Computed values

formula; system; method; remark; Hf 4f7/2 core-level shift with respect to the substrate line [eV]
clean (001) face of HfO2 in the monoclinic phase; "surface Hf atom (bonded to 4 O, and to 3 F of the adsorbate; 0.8 Å below the adsorbate-free surface's top heavy atom) beside reacted MoF6 (split into F4Mo (on Hf and O) and 2 × F (on Hf)), coverage 0.95 × 10¹⁴ cm⁻²"; PBEsol ΔSCF on r2SCAN+rVV10 geometries; "its lab check passed, but had no case like this; the surface is metastable, as it has a lower form; other products may be lower; less sure for a transition metal in a compound"; 0.30